r²SCAN+rVV10 predicts that the In (101)–NiSi (111) (MnP type) interface has a work of separation of 1.84 J/m², a work of adhesion (at most twice the metal's surface energy) of 1.03 J/m², a contact angle of 0 degrees and a spacing of 1.69 Å. r²SCAN+rVV10 with HSE06 band edges predicts that the NbSe₂–1L MoS₂ interface (remark: this method failed a lab check: a barrier's change between two contacts, against spectra) has an electron barrier of 1.40 eV and a hole barrier of 0.678 eV. hybrid DFT (HSE06) gives I-42d CdSnP2(110) on I-42d ZnSnP2(110) (remark: not checked against measurements) a valence offset (film less substrate) of -0.01 eV and a conduction offset (film less substrate) of -0.53 eV. r²SCAN+rVV10 with HSE06 band edges gives the Sr (101̄0)/tetragonal GeO₂ (100) contact (remark: this method failed a lab check: a barrier's change between two metals on one substrate) an electron barrier of -0.30 eV and a hole barrier of 4.05 eV. r²SCAN+rVV10 predicts that a Te (101̄0)/ferroelectric orthorhombic HfO₂ (110) stack has a work of separation of 0.58 J/m², a shortest distance across of 2.07 Å and an interface dipole of 0.34 eV. r²SCAN+rVV10 gives the Ca (111)–N-terminated Ta₂N (1̄21̄1) (ε-Fe2N type) interface a work of separation of 2.02 J/m², a work of adhesion (at most twice the metal's surface energy) of 1.12 J/m², a contact angle of 0 degrees and a spacing of 1.47 Å. HSE06 + spin-orbit coupling predicts that In0.3125Ga0.6875As/In0.25Al0.75As on InP(001) has an electron barrier from the first layer into the second of 0.773 eV, a hole barrier from the first layer into the second of 0.391 eV, a theoretical first layer's gap of 0.589 eV and a theoretical second layer's gap of 1.753 eV. r²SCAN+rVV10 predicts that a NbGa₃ (001)/SrHfO₃ (010) stack (remark: this method failed a lab check: work of separation) has a work of separation of 1.19 J/m². HSE06 + spin-orbit coupling predicts that Si₀.₁₂₅Ge₀.₈₇₅/Si, strained to Si (001) has an electron barrier from the first layer into the second of -0.329 eV, a hole barrier from the first layer into the second of 0.918 eV, a theoretical first layer's gap of 0.534 eV and a theoretical second layer's gap of 1.123 eV. r²SCAN+rVV10 predicts that the Co (0001)–In₂O₃ (112̄0) (corundum structure) interface has a spacing of 1.51 Å. r²SCAN+rVV10 predicts that the Co (0001)–ZnGa₂O₄ (001) (spinel type) interface (remark: this method failed a lab check: a work of adhesion's change between two substrates) has a work of separation of 1.38 J/m², a work of adhesion (at most twice the metal's surface energy) of 1.38 J/m² and a contact angle of 117 degrees. DFT (r2SCAN) predicts that Mg3La on 6H-SiC(0001) has an interface energy of 1.08 J/m².